Simulation summary

We ran HISS on a C dangling bond with three Si neighbors and an added O atom near the polar 4H-SiC/SiO$_{2}$ interface (1.0 Å inside 4H-SiC from interface 2, SiO$_{2}$/4H-SiC on the (000$\bar{1}$) C face) (remark: one site in one model; a lower structure may be missing; the same calculation in HSE06 missed its lab check) and found that its E(+1/0) − E$_{V}$ in terms of the 4H-SiC valence band edge is 0.72 eV.